{"formula": "OH-terminated α-cristobalite SiO₂(101), 4.9 single SiOH/nm²", "case": "reaction O-H* + SiMe3(OMe) + H2O → O-SiMe3* + MeOH + H2O (first ligand exchange), 1.63 nm² surface cell", "xc": "HSE06-D3(BJ)//r²SCAN+rVV10", "remark": "not checked against measurements", "adsorption energy of both molecules together, before reaction, negative if bound [eV]": -1.60, "reaction energy ΔE, separated reactants → separated products [eV]": -0.50, "reaction energy at the most stable site found, from separated reactants to separated products [eV]": -0.59, "pre-desorption reaction energy, from separated reactants to adsorbed products [eV]": -1.59, "total desorption energy for the two gaseous byproducts [eV]": 1.09}